First-principles data

AgCl4K2Na [Imma]; r²SCAN+rVV10; electron density-of-states effective mass 0.43 mₑ; Nc at 300 K 7e+18 cm⁻³; E_CB2 − E_CB1 1.49 eV; hole effective mass mh* 3.9 mₑ; mdh* 6.5 mₑ; 300 K effective density of valence-band states NV 4.1e+20 cm⁻³
As2Ni7Sn [I4/mmm]; r2SCAN; 3d-projected electron count per Ni site in the occupied bands 8.9; nickel 3d band centre (filled states only, Fermi level at zero) -2.09 eV; 5s-projected electron count per Sn site in the occupied bands 1.4; tin 5s band centre (filled states only, Fermi level at zero) -8.92 eV; 5p-projected electron count per Sn site in the occupied bands 3.1; tin 5p band centre (filled states only, Fermi level at zero) -4.50 eV